Calculated properties

crystal & symmetry & theory & result \\
\hline
CoMoV$_{3}$Ti$_{3}$ & Fmmm & HSE06 hybrid DFT & calculated bandgap energy 0.00 eV \\
Mg$_{7}$S$_{5}$Se$_{2}$ & R-3m & PET-OMat-S (machine-learned potential) & elastic modulus C$_{44}$ 46.74 GPa; ν$_{H}$ 0.222; longitudinal wave velocity of the polycrystalline aggregate 6.557 km/s; speed of sound (shear waves, polycrystal) 3.919 km/s; Θ$_{D}$ (elastic) 486.6 K \\